{"formula": "C", "sg": "Fd-3m", "case": "O on C's site next to Sn on C's site, charge +1, spin 1/2, about Cs symmetry, nucleus: C with 4 C at 1.51 to 1.56 Å, 1.51 Å from the atom with the most spin", "xc": "DD-PBE0 on HSE06 geometries", "isotropic ¹³C hyperfine coupling constant [MHz]": -17.8, "anisotropic ¹³C HFC A_aniso (A∥ = A_iso + 2A_aniso) [MHz]": -0.79, "Voronoi atomic spin population ρ [electrons]": -0.007}
{"formula": "3C-silicon carbide", "sg": "F-43m", "case": "Ru_Si defect, 3C polytype, charge +1, spin 1/2, about D2d symmetry, nucleus: C with 3 Si at 1.90 to 1.92 Å and 1 Ru at 1.96 Å, 1.96 Å from the atom with the most spin, mean of 4 alike", "xc": "r2SCAN on HSE06 geometries", "remark": "in a test radical the isotropic part was over 25% off the all-electron value", "isotropic ¹³C hyperfine coupling constant [MHz]": -5.56, "anisotropic ¹³C HFC A_aniso (A∥ = A_iso + 2A_aniso) [MHz]": 4.16}